With HSE06 with spin-orbit coupling where it matters, over all directions, we obtain for Sr₃Ga₂O₆ [I4/mmm] an electron effective mass of 0.41 electron masses.
Calculations on lead sesquioxide (Pb₂O₃) [P2₁/c] with HSE06 with spin-orbit coupling where it matters, over all directions yield an electron effective mass of 1.25 electron masses.
Calculations on CaGa₂Sb₂O₇ [R32] with HSE06 with spin-orbit coupling where it matters, over all directions yield an electron effective mass of 0.90 electron masses.
With HSE06 with spin-orbit coupling where it matters, over all directions, we obtain for Ruddlesden–Popper Ba₃Sn₂O₇ an electron effective mass of 0.38 electron masses.